* InSe(1L)/Ga2Te3(1L) stack (polar Ga2Te3, α-In2Se3 prototype), 1×1 on 1×1 cells, the polar layer strained to fit, as the polar layer's dipole switches from away from InSe to toward it: optB86b-vdW (remark: not checked against measurements; rough, as the gap is nearly or fully closed) change in total energy per unit area 0.68 meV Å⁻², change in the electrostatic potential jump across the slab (upper minus lower vacuum) 1.206 V, change in the average electrostatic potential at the InSe atoms relative to that at the polar-layer atoms 0.470 V
* ZrSe2(1L)/In2S3(1L) stack (polar In2S3, α-In2Se3 prototype), 1×1 on 1×1 cells, the polar layer strained to fit, as the polar layer's dipole switches from away from ZrSe2 to toward it: r2SCAN+rVV10 (remark: not checked against measurements) change in total energy per unit area 0.60 meV Å⁻², Δ[E_VBM(ZrSe2) − E_VBM(polar layer)] -1.635 eV, change in the average electrostatic potential at the ZrSe2 atoms relative to that at the polar-layer atoms 1.601 V
* monolayer H-MoTe2 on a polar monolayer of α-In2Se3, 2×2 on √3×√3 cells, rotated by 30°, the polar layer strained to fit, as the polar layer's dipole switches from away from H-MoTe2 to toward it: r2SCAN+rVV10 (remark: not checked against measurements; rough, as the gap is nearly or fully closed) change in total energy per unit area 1.36 meV Å⁻², change in the valence band offset (H-MoTe2's edge minus the polar layer's) -1.011 eV, change in the conduction band offset (H-MoTe2's edge minus the polar layer's) -0.935 eV, change in the mean electrostatic potential at H-MoTe2's atoms relative to the polar layer's 0.955 V
* monolayer WS2 on a polar monolayer of α-In2Se3-type Al2Se3, 2×2 on √3×√3 cells, rotated by 30°, the polar layer strained to fit, as the polar layer's dipole switches from away from WS2 to toward it: HSE06-D3(BJ) on r2SCAN+rVV10 geometries (remark: not checked against measurements) change in total energy per unit area 0.64 meV Å⁻², change in the electrostatic potential jump across the slab (upper minus lower vacuum) 4.012 V
* monolayer MoS2 on a polar monolayer of α-In2Se3-type Al2Se3, 2×2 on √3×√3 cells, rotated by 30°, the polar layer strained to fit, as the polar layer's dipole switches from away from MoS2 to toward it: r2SCAN+rVV10 (remark: not checked against measurements) change in total energy per unit area 0.32 meV Å⁻², change in the electrostatic potential jump across the slab (upper minus lower vacuum) 3.970 V, change in the average electrostatic potential at the MoS2 atoms relative to that at the polar-layer atoms 1.966 V
* WSe2(1L)/In2S3(1L) stack (polar In2S3, α-In2Se3 prototype), 2×2 on √3×√3 cells, rotated by 30°, the polar layer strained to fit, as the polar layer's dipole switches from away from WSe2 to toward it: rev-vdW-DF2 (remark: not checked against measurements; rough, as the gap is nearly or fully closed) change in total energy per unit area 1.33 meV Å⁻², change in the average electrostatic potential at the WSe2 atoms relative to that at the polar-layer atoms 1.057 V
* monolayer MoS2 on a polar monolayer of CuInP2Se6, 2×2 on 1×1 cells, the polar layer strained to fit, as the polar layer's dipole switches from away from MoS2 to toward it: r2SCAN+rVV10 (remark: not checked against measurements) change in total energy per unit area -1.55 meV Å⁻², change in the electrostatic potential jump across the slab (upper minus lower vacuum) 0.740 V, change in conduction band alignment (CBM of MoS2 referenced to the polar layer's CBM) -0.395 eV, change in the average electrostatic potential at the MoS2 atoms relative to that at the polar-layer atoms 0.359 V
* HfSe2(1L)/Ga2Se3(1L) stack (polar Ga2Se3, α-In2Se3 prototype), 1×1 on 1×1 cells, the polar layer strained to fit, as the polar layer's dipole switches from away from HfSe2 to toward it: HSE06-D3(BJ) on r2SCAN+rVV10 geometries (remark: not checked against measurements) change in total energy per unit area 1.20 meV Å⁻²
* heterostructure of monolayer InSe on polar monolayer α-In2Se3, 1×1 on 1×1 cells, the polar layer strained to fit, as the polar layer's dipole switches from away from InSe to toward it: r2SCAN+rVV10 (remark: not checked against measurements) change in total energy per unit area 0.71 meV Å⁻², change in the electrostatic potential jump across the slab (upper minus lower vacuum) 2.643 V, change in the average electrostatic potential at the InSe atoms relative to that at the polar-layer atoms 1.286 V
* 1L-HfS2 on polar 1L-CuInP2S6, √3×√3 on 1×1 cells, rotated by 30°, the polar layer strained to fit, as the polar layer's dipole switches from away from HfS2 to toward it: HSE06-D3(BJ) on r2SCAN+rVV10 geometries (remark: not checked against measurements; probably too large, from the D3 term) change in total energy per unit area -4.00 meV Å⁻²